1. TaN (P-6m2), cleavage on the (01-12) plane, WC-type structure, cut between atomic planes 0.42 Å apart, with N outermost on one side and Ta on the other: r²SCAN (remark: r2SCAN probably overstates the clean faces' magnetism) unrelaxed E_sep (opening δ = 0.15 Å) 0.331 J/m^2, unrelaxed E_sep (opening δ = 0.3 Å) 1.122 J/m^2, unrelaxed E_sep (opening δ = 0.45 Å) 2.137 J/m^2, unrelaxed E_sep (opening δ = 0.52 Å) 2.640 J/m^2, unrelaxed E_sep (opening δ = 0.6 Å) 3.215 J/m^2, unrelaxed E_sep (opening δ = 0.8 Å) 4.566 J/m^2
2. Cu (Fm-3m), (111) cleavage with S replacing Cu atoms at the fracture plane, 9.04 S per nm² or 1 per 2 primitive cells of the plane, neutral cell, cut between atomic planes 2.06 Å apart: r²SCAN unrelaxed E_sep (opening δ = 2.2 Å) 1.172 J/m^2, rigid separation energy in the large-separation limit 1.295 J/m^2